Computed values

CCSD(T)//ωB97X-D3(BJ) run on EI fragmentation CdI + e⁻ → I⁺ + Cd + 2e⁻ in the gas phase (remark: not checked against measurements) finished: thermodynamic threshold energy at 0 K = 11.12 eV
scalar-relativistic Hartree-Fock run on isolated Ti⁰–Ni⁰ atom pair, zero of energy at infinitely separated atoms, lowest electronic state obtained (remark: not checked against measurements) finished: interatomic potential at 1.8 Å = 4.983 eV
HSE06 run on beta-Si3N4 [P6_3/m, hexagonal], C-vacancy pair (C(Si)–Va(N)), lowest-energy configuration for each charge state (remark: not checked against measurements) finished: P_min (q = +1, E_F at VBM), lowest principal value of the elastic dipole tensor P_ij (P > 0 for expansion) = -25.2 eV, intermediate principal double-force moment of the defect (elastic dipole, positive = expansive), charge +1, Fermi level at the top of the valence band = -22.7 eV, largest elastic dipole eigenvalue at charge +1, Fermi energy at the valence-band maximum (positive if the lattice expands) = -2.6 eV
r2SCAN-D4//ωB97X-D3(BJ) run on CrO2(NH2) + Cl channel of gas-phase CrO2Cl(NH2) dissociation (remark: not checked against measurements; the double hybrid and the other functionals disagree) finished: dissociation energy at 0 K = 3.48 eV
LAK + a Boltzmann-Landauer line model run on polycrystalline fluorite CoSi2 interconnect line with a 1 nm nonconducting liner, trench twice as deep as wide, 295 K, diffuse walls, grain length a third of the conductor's width (remark: not checked against measurements; some of the line model's inputs missed their lab checks; the grain boundaries' resistance may not be converged; a grain boundary is taken without spin, though a magnetic state lies lower; the grain boundaries' resistance may depend on the cell) finished: R/L at 12 nm trench width = 3940 Ω/μm
r2SCAN+rVV10 run on monolayer WS2 on monolayer MoS2 in the antiparallel AbA CbC configuration, bottom-to-top site notation, anions capitalized, strained to a shared in-plane lattice, under an external field D/ε0 along the layer normal, positive from bottom to top, ions frozen (remark: not checked against measurements) finished: frozen-ion polarizability normal to the layers per area divided by the vacuum permittivity ε_0 (slope of potential jump vs. field) = 10.20 Å
scalar-relativistic PBE0 run on isolated C⁰–F⁰ atom pair, b = 0 trajectory on the lowest electronic state found, as a function of relative translational energy (remark: not checked against measurements) finished: apsis of the collision at 1000 eV = 0.2289 Å, apsis of the collision at 3000 eV = 0.1255 Å
RPBE on rescaled r2SCAN geometries run on PtAl [P2_13, cubic], substrate-free layer, 0.24 nm thick, parallel to the (100) plane, 2 atomic layers thick, both Al/Pt surface layers 0.92 Å above the subsurface Al/Pt layer as cut finished: N(E_F) = 0.463 states/(eV atom)
HSE06-D3(BJ)//r2SCAN+rVV10 with a ωB97M-V cluster correction run on α-cristobalite SiO2(101) slab with 4.9 single Si–OH groups per square nanometer of surface, reaction O-H* + NbF5 → O-NbF4* + HF (first ligand exchange), 1.63 nm² surface cell (remark: r2SCAN+rVV10 missed its lab check on barriers) finished: energy barrier relative to the adsorbed reactants = 0.70 eV, ΔE_TS (vs. separated reactants) = -0.58 eV, reverse activation energy relative to the adsorbed products = 0.53 eV, effective barrier with desorption included (largest climb from any state to a later one along the reaction path) = 1.11 eV
r2SCAN-D4/SMD//B3LYP-D4 run on H3O⁺-promoted hydrolysis of the Si–N bond of the Si3N4 model cluster SiF3-N(SiH3)2 in water, associative pathway, 3 additional explicit waters, etchant concentration 1 mol/L (remark: this method missed its lab check) finished: Gibbs free energy change at 25 °C on going from the separated reactants to transition state 4 (breaking of the Si-N bond) = 31.6 kJ/mol, Gibbs free energy of the product complex relative to the separated reactants at 25 °C = 2.7 kJ/mol
rev-vdW-DF2//r2SCAN+rVV10 run on amorphous HfO2 with 6.7 OH per 100 Å² of surface, reaction [C2H5O]* + Hf(OtBu)4 → OtBu* + [C2H5O]Hf(OtBu)3 (Hf(OtBu)4 = tetrakis(tert-butoxo)hafnium) at a full inhibitor layer of ethanol (bound by EtOH + OH* → C2H5O* + H2O; 5.9 per nm²), 1.19 nm² surface unit cell (remark: not checked against measurements; crowded by its periodic images; from a constrained structure, not a true saddle; one patch of a glass that a learned potential made; the constraint may raise the top) finished: activation energy from the adsorbed state = 3.10 eV
scalar-relativistic ωB97M-V run on isolated Sc⁰–Au⁰ atom pair, b = 0 trajectory on the lowest electronic state found, as a function of relative translational energy (remark: not checked against measurements) finished: apsis of the collision at 1 eV = 1.919 Å, apsis of the collision at 3 eV = 1.811 Å, apsis of the collision at 10 eV = 1.608 Å, apsis of the collision at 30 eV = 1.368 Å, apsis of the collision at 100 eV = 1.097 Å, apsis of the collision at 300 eV = 0.864 Å
r2SCAN-D4//PBE0-D3(BJ) run on gas-phase reaction Mo(NtBu)2(OiPr)2 → Mo(NtBu)2(OH)(OiPr) + propene (remark: not checked against measurements) finished: ΔH^‡(298 K), single step = 217.6 kJ/mol
optB88-vdW//rev-vdW-DF2 run on CFC(O)O(ads) on Cu(111) (remark: the same calculation in rev-vdW-DF2 missed its lab check) finished: formation energy relative to H2O(g), CH4(g), HF(g) and H2(g) = 5.05 eV
transition-state theory on rev-vdW-DF2//r2SCAN+rVV10 run on fluorine-passivated Si(100)-2×1 surface with one fluorine atom on each dimer atom, etch step F2(g) → F (on a further Si and a further Si) + F (on a further Si), with the surface's Si-Si parted (the first reaction of F2 near the C-Si back bond of (*Si)CF3; once the site has reacted with 2 F2; C in place of the reacting Si atom), 1.18 nm² supercell (remark: r2SCAN+rVV10 missed its lab check on barriers; another bond may react more easily; the saddle may be that of another motion) finished: common logarithm of the rate in s⁻¹ per empty site for crossing the barrier from the gas at 1 Torr and 25 °C = 2.9, common logarithm of the rate in s⁻¹ per empty site for crossing the barrier from the gas at 1 Torr and 250 °C = 3.0, common logarithm of the rate in s⁻¹ per empty site for crossing the barrier from the gas at 1 Torr and 600 °C = 3.2, log base 10 of the per-second reaction rate constant of the adsorbed species at 25 °C = 10.7
PBEsol run on O interstitial at the 48.9° asymmetric Σ51 (1 -4 0)/(-10 -2 7) grain boundary in bcc Mo, MLIP stability rank 76/121 (rank 1 most stable), solute coverage 0.81 atoms/nm² (remark: not checked against measurements; the solute changed the boundary's structure) finished: segregation energy, E_seg = E(segregated) − E(most stable site in bulk Mo) = -1.52 eV
ωB97M-V//r2SCAN+rVV10 run on (010) facet of YF3, reaction Y* + 3 F* + pyridine(g) → Y vacancy + YF3(py)(g) (py = pyridine) at a top Y atom (originally bonded to 8 F), surface unit cell of 1.66 nm² (remark: not checked against measurements) finished: net reaction energy per atom removed = 5.20 eV
ωB97M-V//ωB97X-D3(BJ) run on gaseous MoClBr2⁺, triplet, cation of: dibromochloromolybdenum (remark: the singlet is spin-contaminated, so the true gap is probably about twice this) finished: electronic energy of the singlet state with respect to the triplet state = 0.22 eV
B2GP-PLYP-D3(BJ)//ωB97X-D3(BJ) run on CHClI + H channel of gas-phase CH2ClI dissociation (remark: not checked against measurements) finished: dissociation energy at 0 K = 4.00 eV
r2SCAN+rVV10 run on ClF3 on the hydroxylated (0001) surface of hexagonal La2O3 carrying 10.0 OH groups per nm², coverage 0.83 per nm², reacted: split into F2Cl (on La) and F (on La), 1 Cl-F bond opened (remark: not checked against measurements; one of several forms of this termination; the surface is metastable, as it has a lower form; other products may be lower) finished: E_ads for reactive adsorption from the gas phase (negative if exothermic) = -4.95 eV
HSE06-D3(BJ)//r2SCAN+rVV10 run on otherwise unpassivated Ge(001)-(2×1), reaction GeH3* → GeH2* + H* (decomposition of an adsorbed fragment; the group's H moves to a surface Ge atom that is bonded to its site, and its Ge atom bonds to a surface Ge atom that is bonded to its site) at neighbouring atoms of two dimers in one row (Ge-GeH3 and Ge-H), surface cell area 2.56 nm² (remark: r2SCAN+rVV10 missed its lab check on barriers; a state with two lone dangling bonds may have a lower, spin-polarized form) finished: activation energy = 0.50 eV, barrier for the reverse reaction = 0.54 eV
r2SCAN-D4//ωB97X-D3(BJ) run on GeH3 + I channel of gas-phase GeH3I dissociation (remark: not checked against measurements) finished: dissociation energy at 0 K = 2.79 eV
rev-vdW-DF2 run on reaction Al(C2H5)(dmap)* → Al(dmap)* + C2H5* on Al/Ni-terminated NiAl(110), dmap: 1-dimethylamino-2-propoxide (remark: this method puts whole depositions too far uphill) finished: ΔE of reaction with adsorbates at infinite separation = 0.86 eV
PBE0-D3(BJ) run on gas-phase reaction InMe2(NiPr2) → InHMe2 + iPrN=CMe2 (remark: not checked against measurements) finished: heat of reaction at 298 K (ΔH, negative if exothermic) = 88.8 kJ/mol, entropy of reaction, ΔS_rxn (T = 298 K, P = 1 bar) = 193 J/(mol K)